Computed values

We ran transition-state theory on rev-vdW-DF2//r²SCAN+rVV10 (no better than guessing on published processes) on the initial uptake of tetrakis(dimethylamido)hafnium after the inhibitor butanal (100 Pa; a layer with a one-molecule gap in each cell wherever it stays) on uncovered W(110) compared with hydroxyl-covered monoclinic ZrO₂(1̄11), bridging OH density 4.5 nm⁻² (at 10 Pa precursor) (remark: this method missed its lab check on sticking probabilities; first steps on ideal surfaces, not a film's selectivity; this approach missed its lab check on selectivity; uptake on W(110) may be too high; uptake on ZrO2 is rough) and found that its lg of the substrate-to-substrate uptake rate ratio, W(110) divided by ZrO₂, T = 150 °C is -7.2, its lg of the substrate-to-substrate uptake rate ratio, W(110) divided by ZrO₂, T = 250 °C is -7.9 and its lg of the substrate-to-substrate uptake rate ratio, W(110) divided by ZrO₂, T = 350 °C is -8.3.